Relaxed structures from a DFT study of Al(Me-amd)Cl2 adsorbed on Al-terminated Ni2Al3(10-11)

They can include metastable forms and reference structures, such as a clean host or a free molecule. Learned potentials proposed many of the starting structures, and made any amorphous part.

A slab (Al61C4Cl2H9N2Ni30), relaxed in rev-vdW-DF2 with the first 50 atoms held:
108
Lattice="11.7163 0 0 -5.5533 10.3166 0 0 0 27.5" pbc="T T F"
Al 5.361 1.13 6
Al 1.908 3.193 6
Al -1.546 5.256 6
Al 6.716 7.32 6
Al 3.262 9.383 6
Al 2.685 0.572 6.108
Al 8.154 1.882 6.054
Al -0.769 2.635 6.108
Al 4.7 3.946 6.054
Al 7.493 4.698 6.108
Al 1.246 6.009 6.054
Al 4.039 6.762 6.108
Al -2.208 8.072 6.054
Al 0.585 8.825 6.108
Al 6.055 10.136 6.054
Ni 9.837 0.777 7.418
Ni 6.383 2.841 7.418
Ni 2.929 4.904 7.418
Ni -0.524 6.967 7.418
Ni -3.978 9.031 7.418
Ni 7.162 0.221 7.528
Ni 3.708 2.284 7.528
Ni 0.254 4.348 7.528
Ni -3.2 6.411 7.528
Ni 5.063 8.474 7.528
Al 2.598 0.427 8.839
Al -0.856 2.49 8.839
Al 7.407 4.553 8.839
Al 3.953 6.617 8.839
Al 0.499 8.68 8.839
Al 5.391 1.179 8.892
Al 8.184 1.932 8.946
Al 1.937 3.243 8.892
Al 4.73 3.995 8.946
Al -1.517 5.306 8.892
Al 1.276 6.059 8.946
Al 6.746 7.369 8.892
Al -2.178 8.122 8.946
Al 3.292 9.433 8.892
Al 6.085 10.185 8.946
Ni 7.074 0.074 10.257
Ni 3.62 2.138 10.257
Ni 0.166 4.201 10.257
Ni -3.287 6.264 10.257
Ni 4.975 8.328 10.257
Ni 0.945 1.582 10.366
Ni 9.207 3.645 10.366
Ni 5.753 5.708 10.366
Ni 2.299 7.771 10.366
Ni -1.155 9.835 10.366
Al 8.099 1.796 11.623
Al 4.658 3.836 11.615
Al 6.003 10.058 11.646
Al 2.615 0.463 11.723
Al -0.853 2.514 11.716
Al 7.43 4.583 11.712
Al 1.206 5.918 11.666
Al 3.966 6.653 11.68
Al 6.766 7.425 11.728
Al -2.261 7.979 11.679
Al 0.489 8.668 11.731
Al 5.413 1.197 11.761
Al 1.954 3.288 11.759
Al -1.465 5.339 11.814
Al 3.313 9.479 11.761
Ni 5.646 5.544 13.075
Ni 0.824 1.448 13.207
Ni 6.407 2.888 13.218
Ni 9.05 3.44 13.212
Ni 3.036 4.965 13.159
Ni 2.213 7.608 13.174
Ni -3.942 9.105 13.228
Ni -1.274 9.649 13.197
Ni 9.886 0.843 13.267
Ni -0.45 7.028 13.685
Al 7.907 1.49 14.369
Al 4.612 3.801 14.428
Al 4.097 6.764 14.446
Al 6.733 7.245 14.397
Al 0.722 9.062 14.426
Al 5.946 9.888 14.438
Al 2.637 0.557 14.516
Al 5.209 1.193 14.463
Al -0.808 2.661 14.471
Al 2.055 3.113 14.472
Al 7.361 4.665 14.496
Al -1.846 5.257 14.519
Al 1.308 5.709 14.455
Al 3.358 9.305 14.465
Al -2.417 7.981 14.575
N 1.165 4.272 15.861
C -0.225 3.788 16.157
Al -0.461 6.824 16.209
N -1.14 4.999 16.416
H 2.934 5.001 16.786
Cl -2.206 8.114 16.983
H 0.52 2 17.094
C 2.029 4.44 17.067
H 8.937 3.838 17.152
C -0.214 2.791 17.319
H -1.188 2.297 17.443
C -2.199 4.739 17.416
H -2.899 5.584 17.431
H 2.344 3.465 17.47
Cl 1.094 7.598 17.513
H 1.517 5.014 17.85
H 0.063 3.24 18.288
H -1.788 4.609 18.429

A slab (Al61C4Cl2H9N2Ni30), relaxed in rev-vdW-DF2 with the first 50 atoms held:
108
Lattice="11.7163 0 0 -5.5533 10.3166 0 0 0 27.5" pbc="T T F"
Al 5.361 1.13 6
Al 1.908 3.193 6
Al -1.546 5.256 6
Al 6.716 7.32 6
Al 3.262 9.383 6
Al 2.685 0.572 6.108
Al 8.154 1.882 6.054
Al -0.769 2.635 6.108
Al 4.7 3.946 6.054
Al 7.493 4.698 6.108
Al 1.246 6.009 6.054
Al 4.039 6.762 6.108
Al -2.208 8.072 6.054
Al 0.585 8.825 6.108
Al 6.055 10.136 6.054
Ni 9.837 0.777 7.418
Ni 6.383 2.841 7.418
Ni 2.929 4.904 7.418
Ni -0.524 6.967 7.418
Ni -3.978 9.031 7.418
Ni 7.162 0.221 7.528
Ni 3.708 2.284 7.528
Ni 0.254 4.348 7.528
Ni -3.2 6.411 7.528
Ni 5.063 8.474 7.528
Al 2.598 0.427 8.839
Al -0.856 2.49 8.839
Al 7.407 4.553 8.839
Al 3.953 6.617 8.839
Al 0.499 8.68 8.839
Al 5.391 1.179 8.892
Al 8.184 1.932 8.946
Al 1.937 3.243 8.892
Al 4.73 3.995 8.946
Al -1.517 5.306 8.892
Al 1.276 6.059 8.946
Al 6.746 7.369 8.892
Al -2.178 8.122 8.946
Al 3.292 9.433 8.892
Al 6.085 10.185 8.946
Ni 7.074 0.074 10.257
Ni 3.62 2.138 10.257
Ni 0.166 4.201 10.257
Ni -3.287 6.264 10.257
Ni 4.975 8.328 10.257
Ni 0.945 1.582 10.366
Ni 9.207 3.645 10.366
Ni 5.753 5.708 10.366
Ni 2.299 7.771 10.366
Ni -1.155 9.835 10.366
Al 8.099 1.789 11.641
Al 4.639 3.882 11.639
Al 6.028 10.052 11.64
Al 2.611 0.433 11.712
Al 5.404 1.233 11.746
Al -0.834 2.514 11.702
Al 7.417 4.583 11.701
Al -1.472 5.382 11.668
Al 1.189 5.912 11.703
Al 3.953 6.631 11.712
Al -2.266 7.977 11.703
Al 0.517 8.71 11.73
Al 3.333 9.469 11.747
Al 1.968 3.283 11.792
Al 6.766 7.416 11.791
Ni 9.908 0.851 13.242
Ni 0.832 1.402 13.204
Ni 6.415 2.938 13.242
Ni 9.088 3.446 13.17
Ni 5.648 5.524 13.203
Ni -0.476 7.048 13.201
Ni 2.192 7.603 13.211
Ni -1.252 9.661 13.211
Ni 2.923 5.055 13.355
Ni -3.843 9.096 13.355
Al -1.554 5.243 14.286
Al 2.756 0.751 14.426
Al 5.383 1.12 14.42
Al 7.995 1.616 14.418
Al 4.468 3.642 14.386
Al 4.164 6.908 14.427
Al 3.243 9.398 14.42
Al 5.898 9.787 14.386
Al -0.774 2.667 14.455
Al 1.753 3.307 14.489
Al 7.524 4.71 14.454
Al 6.889 7.238 14.489
Al 0.604 8.855 14.553
Al 1.065 5.997 14.73
Al -2.132 7.907 14.73
C 0.218 8.209 16.46
N 0.751 6.738 16.609
N -1.331 7.981 16.609
H 2.827 7.147 16.967
H -1.955 10.004 16.967
Cl -1.987 4.521 17.179
H 2.267 5.513 17.409
C 1.991 6.578 17.413
H -3.128 8.736 17.41
C -2.059 8.998 17.413
H 1.857 9.242 17.407
H 0.35 10.142 17.408
Al -0.894 6.349 17.513
C 0.77 9.133 17.539
H 1.866 6.897 18.457
H -1.718 9.039 18.457
H 0.575 8.806 18.573
Cl -0.749 6.591 19.63

A slab (Al61C4Cl2H9N2Ni30), relaxed in rev-vdW-DF2 with the first 50 atoms held:
108
Lattice="11.7163 0 0 -5.5533 10.3166 0 0 0 27.5" pbc="T T F"
Al 5.361 1.13 6
Al 1.908 3.193 6
Al -1.546 5.256 6
Al 6.716 7.32 6
Al 3.262 9.383 6
Al 2.685 0.572 6.108
Al 8.154 1.882 6.054
Al -0.769 2.635 6.108
Al 4.7 3.946 6.054
Al 7.493 4.698 6.108
Al 1.246 6.009 6.054
Al 4.039 6.762 6.108
Al -2.208 8.072 6.054
Al 0.585 8.825 6.108
Al 6.055 10.136 6.054
Ni 9.837 0.777 7.418
Ni 6.383 2.841 7.418
Ni 2.929 4.904 7.418
Ni -0.524 6.967 7.418
Ni -3.978 9.031 7.418
Ni 7.162 0.221 7.528
Ni 3.708 2.284 7.528
Ni 0.254 4.348 7.528
Ni -3.2 6.411 7.528
Ni 5.063 8.474 7.528
Al 2.598 0.427 8.839
Al -0.856 2.49 8.839
Al 7.407 4.553 8.839
Al 3.953 6.617 8.839
Al 0.499 8.68 8.839
Al 5.391 1.179 8.892
Al 8.184 1.932 8.946
Al 1.937 3.243 8.892
Al 4.73 3.995 8.946
Al -1.517 5.306 8.892
Al 1.276 6.059 8.946
Al 6.746 7.369 8.892
Al -2.178 8.122 8.946
Al 3.292 9.433 8.892
Al 6.085 10.185 8.946
Ni 7.074 0.074 10.257
Ni 3.62 2.138 10.257
Ni 0.166 4.201 10.257
Ni -3.287 6.264 10.257
Ni 4.975 8.328 10.257
Ni 0.945 1.582 10.366
Ni 9.207 3.645 10.366
Ni 5.753 5.708 10.366
Ni 2.299 7.771 10.366
Ni -1.155 9.835 10.366
Al 4.64 3.871 11.622
Al 1.181 5.933 11.624
Al 5.431 1.234 11.741
Al 8.106 1.782 11.656
Al -0.825 2.484 11.73
Al 7.421 4.594 11.68
Al -1.493 5.34 11.745
Al 3.955 6.64 11.694
Al 6.768 7.43 11.743
Al -2.266 7.992 11.656
Al 0.518 8.708 11.725
Al 6.017 10.06 11.665
Al 2.636 0.484 11.79
Al 1.946 3.295 11.757
Al 3.322 9.461 11.804
Ni 9.122 3.482 13.133
Ni 6.444 2.974 13.168
Ni 2.982 4.988 13.238
Ni 5.624 5.557 13.153
Ni -0.53 6.999 13.237
Ni 2.155 7.583 13.203
Ni -1.222 9.647 13.193
Ni 9.844 0.845 13.324
Ni 0.875 1.365 13.291
Ni -3.92 9.114 13.291
Al 5.394 1.178 14.442
Al 1.994 3.119 14.448
Al 4.582 3.705 14.389
Al 7.525 4.796 14.417
Al 1.051 5.654 14.361
Al 4.05 6.853 14.443
Al 6.68 7.305 14.416
Al 8.059 1.834 14.467
Al -0.711 2.697 14.478
Al -1.579 5.208 14.45
Al -2.389 7.787 14.512
Al 0.485 8.655 14.53
Al 5.857 9.85 14.451
Al 3.128 9.389 14.554
Al 2.783 0.497 14.728
N 6.892 1.086 15.857
C 1.823 10.036 16.21
N 0.593 9.13 16.424
H 6.221 2.94 16.634
Al -1.233 9.927 16.816
H 1.862 7.484 16.933
Cl -2.341 7.9 16.905
C 6.7 2.023 17.009
H 0.122 7.21 17.206
H 9.097 0.491 17.254
C 0.924 7.956 17.276
C 2.744 10.07 17.43
H 7.663 2.306 17.462
H 3.238 9.104 17.597
H 6.055 1.598 17.79
H 1.037 8.244 18.332
H 7.769 0.034 18.357
Cl 4.299 0.179 18.903

A slab (Al61C4Cl2H9N2Ni30), relaxed in rev-vdW-DF2 with the first 50 atoms held:
108
Lattice="11.7163 0 0 -5.5533 10.3166 0 0 0 27.5" pbc="T T F"
Al 5.361 1.13 6
Al 1.908 3.193 6
Al -1.546 5.256 6
Al 6.716 7.32 6
Al 3.262 9.383 6
Al 2.685 0.572 6.108
Al 8.154 1.882 6.054
Al -0.769 2.635 6.108
Al 4.7 3.946 6.054
Al 7.493 4.698 6.108
Al 1.246 6.009 6.054
Al 4.039 6.762 6.108
Al -2.208 8.072 6.054
Al 0.585 8.825 6.108
Al 6.055 10.136 6.054
Ni 9.837 0.777 7.418
Ni 6.383 2.841 7.418
Ni 2.929 4.904 7.418
Ni -0.524 6.967 7.418
Ni -3.978 9.031 7.418
Ni 7.162 0.221 7.528
Ni 3.708 2.284 7.528
Ni 0.254 4.348 7.528
Ni -3.2 6.411 7.528
Ni 5.063 8.474 7.528
Al 2.598 0.427 8.839
Al -0.856 2.49 8.839
Al 7.407 4.553 8.839
Al 3.953 6.617 8.839
Al 0.499 8.68 8.839
Al 5.391 1.179 8.892
Al 8.184 1.932 8.946
Al 1.937 3.243 8.892
Al 4.73 3.995 8.946
Al -1.517 5.306 8.892
Al 1.276 6.059 8.946
Al 6.746 7.369 8.892
Al -2.178 8.122 8.946
Al 3.292 9.433 8.892
Al 6.085 10.185 8.946
Ni 7.074 0.074 10.257
Ni 3.62 2.138 10.257
Ni 0.166 4.201 10.257
Ni -3.287 6.264 10.257
Ni 4.975 8.328 10.257
Ni 0.945 1.582 10.366
Ni 9.207 3.645 10.366
Ni 5.753 5.708 10.366
Ni 2.299 7.771 10.366
Ni -1.155 9.835 10.366
Al 8.113 1.797 11.62
Al 4.637 3.868 11.635
Al -2.261 8 11.631
Al 2.617 0.453 11.728
Al -0.86 2.486 11.676
Al 7.412 4.584 11.697
Al -1.485 5.364 11.738
Al 1.212 5.916 11.655
Al 6.784 7.41 11.736
Al 0.517 8.696 11.705
Al 5.991 10.031 11.698
Al 5.43 1.22 11.752
Al 1.95 3.271 11.82
Al 3.972 6.656 11.756
Al 3.308 9.478 11.769
Ni 0.856 1.436 13.186
Ni 6.465 2.928 13.224
Ni 9.075 3.477 13.157
Ni 5.615 5.514 13.206
Ni 2.196 7.574 13.226
Ni -3.978 9.128 13.243
Ni -1.241 9.637 13.192
Ni 9.933 0.835 13.284
Ni 2.947 4.943 13.313
Ni -0.475 7.071 13.255
Al 5.362 1.118 14.434
Al 7.987 1.527 14.351
Al -0.786 2.749 14.388
Al 4.524 3.593 14.365
Al 7.512 4.811 14.441
Al -1.609 5.289 14.411
Al 1.025 5.677 14.417
Al 6.548 7.409 14.388
Al -2.428 7.806 14.37
Al 0.696 8.937 14.449
Al 2.735 0.528 14.514
Al 3.462 9.277 14.453
Al 3.998 6.685 14.566
Al 1.854 3.11 14.69
Al 6.106 10.16 14.747
C 2.145 0.786 16.456
N 0.689 0.222 16.62
N 1.884 2.328 16.625
Cl 10.095 2.745 16.914
H 3.878 2.997 17.034
H -4.428 8.473 17.02
H 4.096 0.688 17.363
H -2.321 9.471 17.357
C 3.102 0.238 17.503
Al 0.266 1.849 17.498
C 2.861 3.071 17.46
H 2.573 4.133 17.46
H 5.66 9.024 17.474
C -4.995 9.314 17.456
H 2.791 0.407 18.548
H 2.887 2.722 18.502
H -4.661 9.472 18.491
Cl 0.368 1.825 19.622

A slab (Al61C4Cl2H9N2Ni30), relaxed in rev-vdW-DF2 with the first 50 atoms held:
108
Lattice="11.7163 0 0 -5.5533 10.3166 0 0 0 27.5" pbc="T T F"
Al 5.361 1.13 6
Al 1.908 3.193 6
Al -1.546 5.256 6
Al 6.716 7.32 6
Al 3.262 9.383 6
Al 2.685 0.572 6.108
Al 8.154 1.882 6.054
Al -0.769 2.635 6.108
Al 4.7 3.946 6.054
Al 7.493 4.698 6.108
Al 1.246 6.009 6.054
Al 4.039 6.762 6.108
Al -2.208 8.072 6.054
Al 0.585 8.825 6.108
Al 6.055 10.136 6.054
Ni 9.837 0.777 7.418
Ni 6.383 2.841 7.418
Ni 2.929 4.904 7.418
Ni -0.524 6.967 7.418
Ni -3.978 9.031 7.418
Ni 7.162 0.221 7.528
Ni 3.708 2.284 7.528
Ni 0.254 4.348 7.528
Ni -3.2 6.411 7.528
Ni 5.063 8.474 7.528
Al 2.598 0.427 8.839
Al -0.856 2.49 8.839
Al 7.407 4.553 8.839
Al 3.953 6.617 8.839
Al 0.499 8.68 8.839
Al 5.391 1.179 8.892
Al 8.184 1.932 8.946
Al 1.937 3.243 8.892
Al 4.73 3.995 8.946
Al -1.517 5.306 8.892
Al 1.276 6.059 8.946
Al 6.746 7.369 8.892
Al -2.178 8.122 8.946
Al 3.292 9.433 8.892
Al 6.085 10.185 8.946
Ni 7.074 0.074 10.257
Ni 3.62 2.138 10.257
Ni 0.166 4.201 10.257
Ni -3.287 6.264 10.257
Ni 4.975 8.328 10.257
Ni 0.945 1.582 10.366
Ni 9.207 3.645 10.366
Ni 5.753 5.708 10.366
Ni 2.299 7.771 10.366
Ni -1.155 9.835 10.366
Al 8.115 1.798 11.635
Al 4.646 3.866 11.644
Al -2.255 8.001 11.64
Al 2.608 0.432 11.697
Al -0.848 2.528 11.732
Al 7.419 4.56 11.695
Al -1.498 5.38 11.714
Al 1.198 5.918 11.675
Al 3.971 6.652 11.738
Al 0.512 8.69 11.701
Al 5.988 10.032 11.693
Al 5.418 1.219 11.777
Al 1.972 3.289 11.755
Al 6.787 7.41 11.751
Al 3.304 9.482 11.762
Ni 0.836 1.425 13.144
Ni 9.082 3.432 13.215
Ni 5.654 5.538 13.167
Ni 2.198 7.579 13.217
Ni -1.252 9.641 13.192
Ni 9.927 0.838 13.279
Ni 6.444 2.934 13.267
Ni 2.952 4.985 13.279
Ni -0.447 7.066 13.27
Ni -3.95 9.129 13.302
Al -1.464 5.191 14.331
Al 2.733 0.628 14.428
Al 7.97 1.511 14.37
Al 4.564 3.72 14.425
Al 7.577 4.861 14.412
Al 6.579 7.397 14.42
Al -2.412 7.724 14.38
Al 0.687 8.954 14.436
Al 3.412 9.287 14.435
Al 5.316 1.145 14.478
Al 1.918 3.153 14.452
Al 4.036 6.712 14.544
Al -0.778 2.63 14.591
Al 1.12 5.812 14.596
Al 6.052 10.127 14.679
N -0.072 0.197 16.641
N -0.837 2.413 16.669
Al 1.136 3.322 16.827
H -1.69 4.333 16.857
H -4.361 8.87 16.92
Cl 1.026 5.677 17.055
H 8.889 3.02 17.216
C 10.977 1.158 17.259
C -1.781 3.348 17.335
C 6.54 9.372 17.459
H 5.739 8.63 17.614
H -1.553 3.468 18.404
H -4.785 9.711 18.428
C 10.347 0.936 18.602
H 9.304 1.285 18.585
Cl 1.65 2.728 18.846
H 4.79 10.195 18.876
H 10.877 1.505 19.383

A slab (Al61C4Cl2H9N2Ni30), relaxed in rev-vdW-DF2 with the first 50 atoms held:
108
Lattice="11.7163 0 0 -5.5533 10.3166 0 0 0 27.5" pbc="T T F"
Al 5.361 1.13 6
Al 1.908 3.193 6
Al -1.546 5.256 6
Al 6.716 7.32 6
Al 3.262 9.383 6
Al 2.685 0.572 6.108
Al 8.154 1.882 6.054
Al -0.769 2.635 6.108
Al 4.7 3.946 6.054
Al 7.493 4.698 6.108
Al 1.246 6.009 6.054
Al 4.039 6.762 6.108
Al -2.208 8.072 6.054
Al 0.585 8.825 6.108
Al 6.055 10.136 6.054
Ni 9.837 0.777 7.418
Ni 6.383 2.841 7.418
Ni 2.929 4.904 7.418
Ni -0.524 6.967 7.418
Ni -3.978 9.031 7.418
Ni 7.162 0.221 7.528
Ni 3.708 2.284 7.528
Ni 0.254 4.348 7.528
Ni -3.2 6.411 7.528
Ni 5.063 8.474 7.528
Al 2.598 0.427 8.839
Al -0.856 2.49 8.839
Al 7.407 4.553 8.839
Al 3.953 6.617 8.839
Al 0.499 8.68 8.839
Al 5.391 1.179 8.892
Al 8.184 1.932 8.946
Al 1.937 3.243 8.892
Al 4.73 3.995 8.946
Al -1.517 5.306 8.892
Al 1.276 6.059 8.946
Al 6.746 7.369 8.892
Al -2.178 8.122 8.946
Al 3.292 9.433 8.892
Al 6.085 10.185 8.946
Ni 7.074 0.074 10.257
Ni 3.62 2.138 10.257
Ni 0.166 4.201 10.257
Ni -3.287 6.264 10.257
Ni 4.975 8.328 10.257
Ni 0.945 1.582 10.366
Ni 9.207 3.645 10.366
Ni 5.753 5.708 10.366
Ni 2.299 7.771 10.366
Ni -1.155 9.835 10.366
Al 4.662 3.856 11.629
Al -2.248 7.979 11.649
Al 5.99 10.078 11.64
Al 2.614 0.466 11.711
Al 5.41 1.223 11.734
Al 8.097 1.79 11.657
Al -0.841 2.525 11.738
Al 1.2 5.919 11.651
Al 3.968 6.638 11.692
Al 6.765 7.443 11.728
Al 0.512 8.696 11.73
Al 1.962 3.294 11.773
Al 7.439 4.604 11.755
Al -1.48 5.336 11.782
Al 3.317 9.467 11.76
Ni 0.832 1.432 13.231
Ni 6.431 2.883 13.219
Ni 9.086 3.467 13.187
Ni 3.003 4.991 13.208
Ni 5.661 5.551 13.154
Ni 2.192 7.577 13.196
Ni -3.937 9.147 13.224
Ni -1.266 9.664 13.173
Ni 9.846 0.845 13.272
Ni -0.469 7.008 13.314
Al 5.361 1.107 14.409
Al 4.587 3.731 14.404
Al 4.111 6.837 14.432
Al 6.793 7.276 14.4
Al -2.346 7.894 14.434
Al 5.868 9.836 14.4
Al 2.705 0.6 14.495
Al -0.818 2.599 14.515
Al 1.997 3.159 14.498
Al -1.735 5.316 14.519
Al 1.133 5.748 14.455
Al 0.593 8.857 14.502
Al 3.196 9.373 14.454
Al 8.025 1.696 14.563
Al 7.355 4.629 14.608
N 1.065 4.315 15.86
C -0.275 3.689 16.223
N -1.34 4.751 16.411
H 2.867 5.139 16.619
Al 8.494 4.239 16.834
Cl 8.277 1.913 16.924
H -0.115 6.442 16.905
C 1.974 4.625 17.009
H 0.709 2.081 17.3
C -0.961 5.866 17.318
H -1.807 6.564 17.411
C -0.113 2.8 17.455
H 2.318 3.711 17.515
H -1.022 2.217 17.642
H 1.504 5.281 17.752
H -0.714 5.511 18.33
H 0.11 3.369 18.374
Cl 8.057 4.798 18.862
